DFT results

Al4Sb3As (P-43m), Ba on Al's site, an ordered alloy by HSE06 hybrid DFT (remark: not checked against measurements) → zero phonon line (electron capture at charge 0) 0.89 eV, relaxation energy (electron capture at charge 0) 0.17 eV, mean phonon energy (electron capture at charge 0) 22 meV, classical barrier to nonradiative capture (electron capture at charge 0) 0.75 eV, emission peak if radiative (electron capture at charge 0) 0.72 eV, emission width at 300 K (electron capture at charge 0) 0.23 eV
aqueous scission of the yttrium–oxygen bond in YCl2(H2O)-OY(OH)2(H2O) (a molecular model for Y2O3) by HF in the presence of H3O⁺, explicit solvation by 3 extra waters, 1 molar etchant in preassociated form, bond from metal to entering group formed first by ωB97M-V/SMD//B3LYP-D4 (remark: this method missed its lab check; the metal has fewer neighbors than in many solids, so may react far more easily than its film; the metal may hold too few waters; ωB97M-V's barriers on metals are below measured ones; forms with a further bridge, which can be much lower, were left out) → gas-phase electronic part of the Gibbs energy barrier at 25 °C 95.3 kJ/mol, continuum solvation part of the Gibbs energy barrier at 25 °C -52.8 kJ/mol, zero-point part of the Gibbs energy barrier at 25 °C -7.3 kJ/mol, thermal enthalpy part of the Gibbs energy barrier at 25 °C 0.0 kJ/mol, entropic (-TΔS) part of the Gibbs energy barrier at 25 °C -0.2 kJ/mol
monoclinic hafnia, calcium–nitrogen defect pair (Ca_Hf–N_O), charge +1, spin 1, on the O site with 3 Hf at a mean 2.08 Å, about C1 symmetry, nucleus: Hf with 7 O at 2.03 to 2.36 Å, 3.13 Å from the atom with the most spin by HSE06 hybrid DFT (remark: the isotropic part lacks core polarization) → isotropic ¹⁷⁷Hf hyperfine coupling a 12.5 MHz, axial ¹⁷⁷Hf hyperfine coupling b (A∥ = a + 2b) 1.66 MHz
two-layer SnSSe on ZrS2 heterostructure in the AbC BaC stacking, with S-Sn-Se sequence from the bottom in the top layer, bottom-up stacking notation, uppercase anions, strained into a commensurate 1×1 cell by rev-vdW-DF2 (remark: not checked against measurements) → calculated band gap 0.71 eV
H-terminated Si0.5Ge0.5(100)-(2×1), one H per dimer atom, with added O at 19.6 nm⁻², recoil ejection of H from the surface, outward normal impulse on the hydrogen atom, bound to 1 surface oxygen atom and recessed 0.63 Å from the highest atom, recoil energy 5.672 eV, one trajectory in a 1.22 nm² cell at 0 K by r2SCAN molecular dynamics → rise of the H (at 1.78 fs) 0.53 Å, rise of the H (at 4.49 fs) 1.03 Å, rise of the H (at 9.72 fs) 1.55 Å, rise of the H (at 16.61 fs) 2.04 Å
amorphous ternary oxide containing gallium and zinc in a mole ratio of 2 to 1, O atom (bonded to 3 Ga; to 3 Ga and 1 Zn without the defect; 2.28 Å from the defect) at interstitial H (charge -1; as a hydroxyl; nearest metals Ga at 2.4 Å, Zn at 2.4 Å, Zn at 2.5 Å, Ga at 3.0 Å and Ga at 3.4 Å) by r2SCAN meta-GGA (remark: not checked against measurements; a learned potential made the glass; metals trap two of the electrons; includes a lasting rearrangement of the glass; without the cell's charged background, about 0.2 eV higher per unit of positive charge; with the core hole its sign may differ) → initial-state O 1s binding-energy shift (relative to its element's mean in the defect-free film) -0.17 eV, initial-state O 1s binding-energy shift (relative to the same atom without the defect) 0.33 eV
surface-hydroxylated α-Al2O3(0001) with bridge-bonded OH at an areal density of 15.3 nm⁻², band of the symmetric C-H stretch of CH3 bonded to Al (5 modes per cell) at the reacting site after the step O-SiMe3* + Al2Me6 → O-Al2Me5* + SiMe4 (earlier: SiMe3(NMe2) binds at O-H and loses NMe2 as HNMe2), 1.4 nm² surface cell by DFT (PBEsol) (remark: not checked against measurements; the product may have lower forms; rough, from few k-points) → infrared intensity (per cell, summed over both in-plane directions) 69 km/mol
an O dangling bond (backed by one Si) with Cl in place of the O near the interface of SiO2 on Si0.75Ge0.25(001) strained to Si, 5.4 Å into the amorphous SiO2 from interface 1 by HSE06 hybrid DFT (remark: one site in one model; not checked against measurements) → passivation reaction energy (negative if exothermic) exchanging atoms with Cl2 molecules and O2 molecules (Fermi level at mid-gap of Si0.75Ge0.25) -0.33 eV
SiO2 on (001) silicon, added Sb atom (bonded to 3 Si at 2.57 to 2.63 Å; 0.3 Å into the Si from the interface) at a Si dangling bond (backed by three Si, a model of the Pb1 centre) with Sb in place of the Si (charge 0; 0.3 Å into the Si from the interface) in a stack by HSE06 ΔSCF (remark: atoms' shifts narrowly missed their lab check; one small model of the interface) → difference of the Sb 3d binding energy from that of gaseous SbH3 (the solid's counted from the valence band maximum of Si, and the gas's from the vacuum level) -8.07 eV
MgZnO2 in space group Pmc2₁ with 3.12% Hf substitution on the Mg sublattice, 6.6×10²⁰ cm⁻³, ordered alloy, periodic dopants in charge state q = 0, undoped lattice parameters from r2SCAN, w/o SOC by LAK on r2SCAN geometries (remark: the same calculation in HSE06 missed its lab check) → optical effective mass along a (undoped host with as many electrons in rigid bands) 0.496 m_e, optical effective mass along b (undoped host with as many electrons in rigid bands) 0.514 m_e, optical effective mass along c (undoped host with as many electrons in rigid bands) 0.505 m_e
CH2 adsorbed on Ir(111) precovered with 1.9 (MeCp) per nm², 1.61 nm² cell by rev-vdW-DF2 (remark: this method missed its lab check on clean surfaces; an adsorbed state may be short-lived; the clean surface's cell may differ in width) → change in adsorption energy from the clean surface (positive if weaker) 0.11 eV
C (Fd-3m), Nb on C's site, charge 0, spin 1/2, about D2d symmetry, nucleus: C with 4 C at 1.50 to 1.56 Å, 2.57 Å from the atom with the most spin, mean of 4 alike by r2SCAN on HSE06 geometries → net spin on the atom (in its Voronoi cell) 0.005 electrons
zinc blende Al0.67Sc0.33N with Ca on 2.08% of the cation sites and Si on 2.08% of the cation sites, stress-free, one quasi-random Al30Sc16SiCaN48 cell by DFT-LDA (remark: not checked against measurements) → energy relative to the wurtzite phase 110.5 meV per formula unit
a-In–Ga–Zn–O with cation ratio In:Ga:Zn = 1:4:1, O atom (bonded to 1 In, 1 Ga and 1 Zn; 3.86 Å from the defect) at an O vacancy (charge +2; the missing O was bonded to 2 Ga and 1 Zn; nearest metals Ga at 1.9 Å, Zn at 2.1 Å, Ga at 2.6 Å, Ga at 3.4 Å and Ga at 3.4 Å) by r2SCAN meta-GGA (remark: such values missed their lab check; a learned potential made the glass; includes a lasting rearrangement of the glass) → quadrupole coupling C_Q of ¹⁷O 5.64 MHz, field-gradient asymmetry η 0.40
CaF2 (calcium fluoride) (Fm-3m), substitutional oxygen on the fluorine site (O_F), net spin moment: 1 μB for charge +2, 0 μB for charge +1 by HISS (remark: such values missed their lab check) → emission width at 0 K (electron capture at charge +2) 0.71 eV
the reaction CH3CH2OH* → CH2CH2OH* + H* on Mo(110) precovered with 5.3 I per nm², 1.12 nm² cell by harmonic transition-state theory on r2SCAN+rVV10//rev-vdW-DF2 (remark: the same calculation in rev-vdW-DF2 missed its lab check on clean surfaces' barriers; the layer rearranges into a higher form than its reference, and a lower one may exist; the barrier may be too high, as the path starts above the reactants' lowest state) → log10 of the forward rate constant in s⁻¹ (200 °C) 0.1, log10 of the forward rate constant in s⁻¹ (300 °C) 2.0, log10 of the forward rate constant in s⁻¹ (400 °C) 3.4